First-principles data

| Formula | Symmetry | System | Theory | Calculated bandgap [eV] | measured |
|---|---|---|---|---|---|
| intermetallic SrCuGa | #129 | - | DFT-r2SCAN | 0.0 | - |
| Mg2ZrO4 | C2/m | - | CAM-B3LYP | 8.8 | - |
| MgInNO | #26 | - | HISS+SOC | 2.6 | - |
| intermetallic MoRu3 | #25 | - | TPSS | 0.0 | - |
| CdIn2O4 | P-42m | - | DFT-HSE06 | 2.2 | - |
| 8H-zinc monosulfide | - | +1.6% biaxial strain in the (11-20) plane | DFT-HSE06 | 3.2 | unstrained ZnS (8H, P63mc): band gap 3.83 eV |
| MgHg3Te4 | P-4m2 | - | HSEsol | 0.5 | - |
| intermetallic Ag10PtAu | #69 | - | DFT-HSE06 | 0.0 | - |
| InAl4P3As2 | #160 | at 1.5 GPa | DFT-HSE06 | 1.8 | - |
| YAl3Si2O10 | #34 | - | r2SCAN0 | 7.6 | - |
| Al2S2Se | I41md | - | DFT-r2SCAN | 3.4 | - |
| intermetallic CuSn2 | #166 | on the lattice of AuSn2 | DFT-PBEsol | 0.0 | - |
| BaZrSi2O7 | #5 | - | DFT-HSE06 | 6.1 | - |
| titanium molybdenum palladium germanide Ti2MoPd3Ge3 | #38 | - | PBEsol+DMFT | 0.0 | - |
| AlB2N3 | Cm | -3% uniaxial strain along [100], other dimensions held | DFT-HSE06 | 4.0 | - |
| cadmium tin zinc telluride CdSnZn2Te4 | #82 | - | DFT-HSE06 | 0.9 | - |
| Sn5Ge4Si | #160 | - | DFT-PBEsol | 0.0 | - |
| Cd2AsI | I-42d | - | CAM-B3LYP | 3.8 | - |
| intermetallic Zr2PdCu3Al2 | #156 | - | HISS | 0.0 | - |
| intermetallic ZrTiV10 | #12 | - | PBEsol+DMFT | 0.0 | - |
| intermetallic BaAg5 | #191 | - | OFR2 | 0.0 | - |
| intermetallic HfPt2Ni | #123 | - | sX-LDA | 0.0 | - |
| Ag2ZnIn | R3m | - | DFT-PBEsol | 0.0 | - |
| iridium ruthenium oxide IrRuO4 | #65 | 1 + 1 superlattice | HISS | 0.0 | - |